DFT results

compound; symmetry; system; theory; lowest zone-centre optic mode frequency (negative when imaginary) [1/cm]
Co2Ag intermetallic; I4/mmm, no. 139; -; vdW-DF-cx; 127.8
ZnHgSSe; P3m1; -3% biaxial strain in the (10-10) plane; vdW-DF-C09; 17.94
rocksaline WMgN2; -; -; PET-OMat-S (machine-learned potential); 84.66
potassium lanthanum niobium oxide (KLaNb2O6); C2/m, no. 12; -; SevenNet-l3i5+D3(BJ) (machine-learned potential); -93.75